When Sc₂In₂Ta₂N₃ (P-3m1) is calculated with r2SCAN, the net magnetic moment is 0.00 μB per atom.
When Zr32BC24N7 (P4/mmm) is calculated with r2SCAN, the net magnetic moment is 0.00 μB per atom.
When Lu₃TaO₇ (P-1) is calculated with r2SCAN, the volume is 12.4 Å³ per atom.
When BiSbO₂S (P2₁/c) is calculated with r²SCAN+D4, the net magnetic moment is 0.00 μB per atom.
We ran DD-r²SCANH on Ca2BN2H (Pnma) and found that its calculated band gap is 4.86 eV.
We ran r2SCAN on Lu6PdGe2Si8 (Pmm2) and found that its net magnetic moment is 0.00 μB per atom.
We ran r2SCAN on CaRhO₃ (Cmcm) and found that its volume is 11.1 Å³ per atom.
When the (10-14) facet of K₃H(CO₃) (R-3c) is calculated with r²SCAN+rVV10, the surface energy is 0.33 J/m².